Simulation summary

| compound | symmetry | functional | result |
|---|---|---|---|
| HfV3Al2C2 | P3m1 | DFT-PBEsol | DOS within ~0.4 eV of EF 0.520 states/eV per atom |
| trigonal Cd2RaP2 | P-3m1 | DFT-PBEsol | bulk modulus 56 GPa |